Calculated properties

cyclo[C(CH2CH3)(O)CHCHCHCHCH] adsorbed on Mo(321) / optB88-vdW//rev-vdW-DF2 (remark: the same calculation in rev-vdW-DF2 missed its lab check) / E_f [CH4(g)/H2O(g)/H2(g) reference]: 4.62 eV
Ru(cyclo[CCHCHCHCHCH])(chd) adsorbed on Ru(0001) precovered with 3.8 CO per nm², 1.59 nm² cell, chd: 1,3-cyclohexadiene / rev-vdW-DF2 (remark: this method missed its lab check on clean surfaces) / formation energy E_f with respect to solid ruthenium and gaseous CH4 and H2: 9.98 eV / change in adsorbate binding energy from the clean surface (positive = weakened, negative = strengthened): -0.16 eV
nitrogen-on-oxygen substitutional defect in InGaZnO4 (amorphous), parent site O, CN = 4: Zn 1.97 Å, In 2.06 Å, In 2.20 Å, In 2.21 Å, Fermi level: CBM, references: ½N2, ½O2 / HISS (remark: a learned potential made the glass; not checked against measurements, and a related check on crystals missed; one site in one model) / E^f (q = +1): 7.35 eV / E^f (q = -1): 3.56 eV